Calculated properties

crystal, space group, method, formation enthalpy [eV/atom]
GeZnSnO4, Pmma, MACE-MPA-0 (machine-learned potential), -1.45